Simulation summary

(110)-oriented In₃Te surface [Pnma], 8.8 Å thick | HSE06 (remark: doubtful) | workfunction 3.80 eV
(010)-oriented AlAu₂Pd₃ surface [Cmmm], 6.2 Å thick | r2SCAN (remark: doubtful) | workfunction 5.04 eV
(101̄0)-oriented Cu₄GaPd₇ surface [P3̄m1], 7.3 Å thick | PBEsol | workfunction 5.09 eV
(110)-oriented AgCaLaMg surface [P4mm], 5.3 Å thick | HISS+SOC | workfunction 2.99 eV
(0001)-oriented Mo₂V₂W surface [R3̄m], 17.7 Å thick | LDA | workfunction 4.22 eV
Ta3W3Mo2 [Immm], (100) surface, 8.0 Å film | PBEsol | workfunction 4.14 eV
(001)-oriented InMg₃Pd surface [C2/m], 8.7 Å thick | SCAN+rVV10 | workfunction 4.15 eV
Ni2Se3 [R-3c], (10-11) surface, 7.5 Å film | r2SCAN | workfunction 5.39 eV
(100)-oriented ErGeTi surface [P4/nmm], 4.0 Å thick | PBEsol | workfunction 3.14 eV
Au₄CuGa, thin (010)-oriented layer, ~11 Å thick ({001} of the parent tetragonal lattice), outermost Au replaced by Pd | PBEsol | workfunction 5.01 eV
Au2Ag [Pnma], (100) surface, 5.8 Å film | PBEsol (remark: doubtful: the k-mesh, or the interpolation on it, may be too coarse) | workfunction 4.80 eV
AuAg2In [I-4m2], (100) surface, 6.3 Å film | r2SCAN | workfunction 4.30 eV
Hf2ZrCo3 [P4/mmm], (110) surface, 8.8 Å film | rVV10 | workfunction 4.12 eV
(001)-oriented Ge₃Zr surface [Cmcm], 11.5 Å thick | LDA | workfunction 4.47 eV
(100)-oriented Ag₂Au₆Mn surface [C2/m], 8.6 Å thick | MS-B86bl | workfunction 4.55 eV
(001)-oriented La₄Se₅Y surface [I4/m], 9.0 Å thick | r²SCAN+SOC | workfunction 2.20 eV